formula & symmetry & theory & remark & result \\
\hline
Ag$_2$In$_2$SiSe$_6$ & Cc, monoclinic & HSE06+SOC & - & relaxation-time-normalized electrical conductivity of the undoped crystal at 900 K 0.00097 ×10¹⁸ per Ω m s \\
ordered Mg$_{0.25}$Cd$_{0.75}$Te & Amm2, orthorhombic & HSE06+SOC & - & σ$_a$/τ (undoped, 900 K) 0.00016 ×10¹⁸ per Ω m s; undoped electrical conductivity over relaxation time along the b axis at 900 K 0.00015 ×10¹⁸ per Ω m s; σ$_{cc}$/τ at zero doping and T = 900 K 0.00015 ×10¹⁸ per Ω m s \\
chalcopyrite CuGaS$_2$ & - & r2SCAN+SOC & - & σ$_a$/τ (undoped, 900 K) 0.0028 ×10¹⁸ per Ω m s; σ$_{cc}$/τ at zero doping and T = 900 K 0.0030 ×10¹⁸ per Ω m s \\
ThRh2 & P63/mmc & HSE06+SOC & - & σ$_a$/τ (undoped, 300 K) 84 ×10¹⁸ per Ω m s; σ$_a$/τ (undoped, 600 K) 88 ×10¹⁸ per Ω m s; σ$_a$/τ (undoped, 900 K) 94 ×10¹⁸ per Ω m s; σ$_{cc}$/τ at zero doping and T = 300 K 55 ×10¹⁸ per Ω m s; σ$_{cc}$/τ at zero doping and T = 600 K 60 ×10¹⁸ per Ω m s; σ$_{cc}$/τ at zero doping and T = 900 K 67 ×10¹⁸ per Ω m s \\
Sr$_8$P$_5$F & I-4, tetragonal & HSE06+SOC & - & σ$_a$/τ (undoped, 900 K) 0.00012 ×10¹⁸ per Ω m s; σ$_{cc}$/τ at zero doping and T = 900 K 0.00023 ×10¹⁸ per Ω m s \\
Ca$_6$Ge$_2$NF & Fm-3m, cubic & HSE06+SOC & - & relaxation-time-normalized electrical conductivity of the undoped crystal at 300 K 4.5e-06 ×10¹⁸ per Ω m s; relaxation-time-normalized electrical conductivity of the undoped crystal at 600 K 0.0081 ×10¹⁸ per Ω m s; relaxation-time-normalized electrical conductivity of the undoped crystal at 900 K 0.13 ×10¹⁸ per Ω m s \\
3R-AgGaO$_2$ & - & r2SCAN+SOC & The undoped crystal's own electrons and holes change the coefficient by 10 μV/K or more up to 10¹⁸ per cm³ at 900 K, and the second set's often at heavier doping and lower temperature too. Those values hang on the gap, and on giving electrons and holes the same relaxation time. r2SCAN usually makes a gap too narrow. HSE06 gives these bands a gap of 2.01 eV & σ$_a$/τ (undoped, 600 K) 0.00027 ×10¹⁸ per Ω m s; σ$_a$/τ (undoped, 900 K) 0.016 ×10¹⁸ per Ω m s; σ$_{cc}$/τ at zero doping and T = 600 K 0.00044 ×10¹⁸ per Ω m s; σ$_{cc}$/τ at zero doping and T = 900 K 0.026 ×10¹⁸ per Ω m s \\
CuMg$_2$GaSe$_4$ & I-42m, tetragonal & r2SCAN+SOC & - & σ$_a$/τ (undoped, 900 K) 0.0018 ×10¹⁸ per Ω m s; σ$_{cc}$/τ at zero doping and T = 900 K 0.0016 ×10¹⁸ per Ω m s \\
TlSe-type InTe & - & HSE06+SOC & - & relaxation-time-normalized electrical conductivity of the undoped crystal at 300 K 0.12 ×10¹⁸ per Ω m s; relaxation-time-normalized electrical conductivity of the undoped crystal at 600 K 1.3 ×10¹⁸ per Ω m s; relaxation-time-normalized electrical conductivity of the undoped crystal at 900 K 3.7 ×10¹⁸ per Ω m s \\
YWB4 & Pbam & r2SCAN+SOC & The undoped crystal's own electrons and holes change the coefficient by 10 μV/K or more up to 10¹⁸ per cm³ at 300 K, up to 10¹⁹ at 600 K and up to 10²⁰ at 900 K, and the second set's often at heavier doping and lower temperature too. Those values, of which some even have their sign reversed, hang on the gap, and on giving electrons and holes the same relaxation time. r2SCAN usually makes a gap too narrow. HSE06 gives these bands a gap of 0.44 eV & σ$_{cc}$/τ at zero doping and T = 300 K 0.042 ×10¹⁸ per Ω m s; σ$_{cc}$/τ at zero doping and T = 600 K 1.8 ×10¹⁸ per Ω m s; σ$_{cc}$/τ at zero doping and T = 900 K 7.4 ×10¹⁸ per Ω m s \\
RbY$_2$CuS$_4$ & Cmcm, orthorhombic & r2SCAN+SOC & The undoped crystal's own electrons and holes change the coefficient by 10 μV/K or more up to 10¹⁸ per cm³ at 900 K, and the second set's often at heavier doping and lower temperature too. Those values hang on the gap, and on giving electrons and holes the same relaxation time. r2SCAN usually makes a gap too narrow. HSE06 gives these bands a gap of 1.98 eV & relaxation-time-normalized electrical conductivity of the undoped crystal at 600 K 5.2e-05 ×10¹⁸ per Ω m s; relaxation-time-normalized electrical conductivity of the undoped crystal at 900 K 0.0052 ×10¹⁸ per Ω m s \\
α-TiNBr & Pmmn & r2SCAN+SOC & The undoped crystal's own electrons and holes change the coefficient by 10 μV/K or more up to 10¹⁸ per cm³ at 900 K, and the second set's often at heavier doping and lower temperature too. Those values hang on the gap, and on giving electrons and holes the same relaxation time. r2SCAN usually makes a gap too narrow. HSE06 gives these bands a gap of 1.61 eV & relaxation-time-normalized electrical conductivity of the undoped crystal at 600 K 0.0015 ×10¹⁸ per Ω m s; relaxation-time-normalized electrical conductivity of the undoped crystal at 900 K 0.040 ×10¹⁸ per Ω m s \\
enargite-type Cu$_3$PSe$_4$ & - & r2SCAN+SOC & The undoped crystal's own electrons and holes change the coefficient by 10 μV/K or more up to 10¹⁹ per cm³ at 600 K and up to 10²⁰ at 900 K, and the second set's often at heavier doping and lower temperature too. Those values, of which some even have their sign reversed, hang on the gap, and on giving electrons and holes the same relaxation time. r2SCAN usually makes a gap too narrow. HSE06 gives these bands a gap of 1.02 eV & σ$_{cc}$/τ at zero doping and T = 300 K 0.0017 ×10¹⁸ per Ω m s; σ$_{cc}$/τ at zero doping and T = 600 K 0.099 ×10¹⁸ per Ω m s; σ$_{cc}$/τ at zero doping and T = 900 K 0.61 ×10¹⁸ per Ω m s \\
FeP$_3$ & P-1, triclinic & r2SCAN+SOC & The undoped crystal's own electrons and holes change the coefficient by 10 μV/K or more up to 10¹⁸ per cm³ at 600 K and up to 10¹⁹ at 900 K, and the second set's often at heavier doping and lower temperature too. Those values, of which some even have their sign reversed, hang on the gap, and on giving electrons and holes the same relaxation time. r2SCAN usually makes a gap too narrow & relaxation-time-normalized electrical conductivity of the undoped crystal at 600 K 0.0017 ×10¹⁸ per Ω m s; relaxation-time-normalized electrical conductivity of the undoped crystal at 900 K 0.048 ×10¹⁸ per Ω m s \\
SrGaAs & Pnma & r2SCAN+SOC & The undoped crystal's own electrons and holes change the coefficient by 10 μV/K or more up to 10²⁰ per cm³ at 300 K, up to 10²⁰ at 600 K and up to 10²⁰ at 900 K, and the second set's often at heavier doping and lower temperature too. Those values hang on the overlap, and on giving electrons and holes the same relaxation time. r2SCAN can close a real gap. HSE06 gives these bands no gap & σ$_a$/τ (undoped, 300 K) 5.6 ×10¹⁸ per Ω m s; σ$_a$/τ (undoped, 600 K) 8.3 ×10¹⁸ per Ω m s; σ$_a$/τ (undoped, 900 K) 12 ×10¹⁸ per Ω m s; undoped electrical conductivity over relaxation time along the b axis at 300 K 30 ×10¹⁸ per Ω m s; undoped electrical conductivity over relaxation time along the b axis at 600 K 39 ×10¹⁸ per Ω m s; undoped electrical conductivity over relaxation time along the b axis at 900 K 54 ×10¹⁸ per Ω m s \\
AlSiP$_3$ & Pnma, orthorhombic & HSE06+SOC & - & relaxation-time-normalized electrical conductivity of the undoped crystal at 600 K 0.0014 ×10¹⁸ per Ω m s; relaxation-time-normalized electrical conductivity of the undoped crystal at 900 K 0.042 ×10¹⁸ per Ω m s \\